Calculations on GaMe3 adsorbed on bare TiN(100) (coverage 0.86 per nm², intact) with r2SCAN+rVV10 yield a shortest bond from adsorbate C to surface Ti of 2.67 Å, a shortest bond from adsorbate Ga to surface N of 2.07 Å and a largest change in Ga-C bond length on adsorption of 0.062 Å. With r2SCAN+rVV10, we obtain for GaMe3 adsorbed on chlorinated rutile TiO2(110), with 2.6 terminal Cl and 2.6 bridging Cl per nm² (adsorbed as the whole molecule, 0.87 per square nanometre) (remark: at best metastable, as a reacted form is lower in r2SCAN+rVV10) a shortest bond from adsorbate C to surface Ti of 2.53 Å and a largest change in Ga-C bond length on adsorption of 0.076 Å. With rev-vdW-DF2, we obtain for CH3NC adsorbed on the (131) surface of C54-phase TiSi2 with mixed Si/Ti termination (lattice parameters a < b < c) a shortest bond from adsorbate C to surface Ti of 2.00 Å, a shortest bond from adsorbate C to surface Si of 2.05 Å, a shortest bond from adsorbate N to surface Ti of 2.00 Å, a longest C-N bond length within the adsorbate of 1.45 Å and a longest C-H bond length within the adsorbate of 1.11 Å.